DFT results

Compound & Space group & Method & Remark & Result \\
\hline
trigonal Co3Mn5Nb3Zn & #156 & PET-OMat-S (machine-learned potential) & - & elastic constant C44 67.43 GPa; Poisson's ratio (Hill average) 0.313; longitudinal speed of sound in a polycrystal 5.782 km/s; transverse speed of sound in a polycrystal 3.018 km/s; elastic Debye temperature 429.9 K \\
tetragonal NiPdSi2Zr & #119 & SevenNet-0 (machine-learned potential) & - & elastic constant C44 54.89 GPa; Poisson's ratio (Hill average) 0.384; longitudinal speed of sound in a polycrystal 5.840 km/s; transverse speed of sound in a polycrystal 2.535 km/s; elastic Debye temperature 346.0 K \\
trigonal AlAsInP & #156 & PET-OMat-S (machine-learned potential) & - & elastic constant C44 28.02 GPa; Poisson's ratio (Hill average) 0.274; Vickers hardness (empirical estimate) 4.937 GPa; longitudinal speed of sound in a polycrystal 5.046 km/s; transverse speed of sound in a polycrystal 2.814 km/s; elastic Debye temperature 319.4 K \\
cubic Ni7W & #225 & GGA-PBEsol & doubtful & elastic constant C44 147.8 GPa; Poisson's ratio (Hill average) 0.309; longitudinal speed of sound in a polycrystal 5.869 km/s; transverse speed of sound in a polycrystal 3.083 km/s; elastic Debye temperature 461.7 K \\
trigonal Co7CuTa3W & #156 & EAM (force field) & - & elastic constant C44 53.02 GPa; Poisson's ratio (Hill average) 0.349; longitudinal speed of sound in a polycrystal 4.702 km/s; transverse speed of sound in a polycrystal 2.264 km/s; elastic Debye temperature 322.2 K \\
rhombohedral Co6Fe2La3Ni & #166 & PET-OMat-S (machine-learned potential) & - & elastic constant C44 25.83 GPa; Poisson's ratio (Hill average) 0.388; longitudinal speed of sound in a polycrystal 3.688 km/s; transverse speed of sound in a polycrystal 1.581 km/s; elastic Debye temperature 212.9 K \\
trigonal Al6As3In2N5 & #156 & PET-OMAD-S (machine-learned potential) & - & elastic constant C44 0.71 GPa; Poisson's ratio (Hill average) 0.436 \\
tetragonal Al5CoMoRu5 & #119 & PET-OMat-S (machine-learned potential) & - & elastic constant C44 105.1 GPa; Poisson's ratio (Hill average) 0.283; longitudinal speed of sound in a polycrystal 6.572 km/s; transverse speed of sound in a polycrystal 3.616 km/s; elastic Debye temperature 503.9 K \\
tetragonal LaNbO4 & #141 & SevenNet-l3i5+D3(BJ) (machine-learned potential) & - & elastic constant C44 27.81 GPa; Poisson's ratio (Hill average) 0.367; longitudinal speed of sound in a polycrystal 5.600 km/s; transverse speed of sound in a polycrystal 2.564 km/s; elastic Debye temperature 337.4 K \\
tetragonal AgInSe2 & #84 & GGA-PBEsol & doubtful: it relaxed to a cell whose proportions differ from the given one's by over 8% & elastic constant C44 0.08 GPa \\
MgHgZnS3 & P3m1 & PET-MAD-S 1.6+D3(BJ) (machine-learned potential) & - & elastic constant C44 16.51 GPa; Poisson's ratio (Hill average) 0.358; longitudinal speed of sound in a polycrystal 4.349 km/s; transverse speed of sound in a polycrystal 2.043 km/s; elastic Debye temperature 243.1 K \\
rhombohedral Al3As6Ga4N & #160 & PET-OMat-S (machine-learned potential) & - & elastic constant C44 31.70 GPa; Poisson's ratio (Hill average) 0.308; Vickers hardness (empirical estimate) 4.384 GPa; longitudinal speed of sound in a polycrystal 4.849 km/s; transverse speed of sound in a polycrystal 2.556 km/s; elastic Debye temperature 303.7 K \\
tetragonal Al2CuNSe2 & #119 & PET-MAD-S 1.6 (machine-learned potential) & - & elastic constant C44 52.05 GPa; Poisson's ratio (Hill average) 0.306; longitudinal speed of sound in a polycrystal 5.904 km/s; transverse speed of sound in a polycrystal 3.122 km/s; elastic Debye temperature 404.3 K \\
rhombohedral BrCl2Rb & #166 & PET-OMAD-S (machine-learned potential) & - & elastic constant C44 4.63 GPa; Poisson's ratio (Hill average) 0.317; longitudinal speed of sound in a polycrystal 2.376 km/s; transverse speed of sound in a polycrystal 1.231 km/s; elastic Debye temperature 132.2 K \\
Pb2ZrO6 & P-3m1 & MACE-MPA-0 (machine-learned potential) & - & elastic constant C44 84.49 GPa; Poisson's ratio (Hill average) 0.269; longitudinal speed of sound in a polycrystal 4.096 km/s; transverse speed of sound in a polycrystal 2.304 km/s; elastic Debye temperature 328.2 K \\
rhombohedral CdGa2O4 & #160 & SevenNet-0 (machine-learned potential) & - & elastic constant C44 24.36 GPa; Poisson's ratio (Hill average) 0.402; longitudinal speed of sound in a polycrystal 5.627 km/s; transverse speed of sound in a polycrystal 2.276 km/s; elastic Debye temperature 335.2 K \\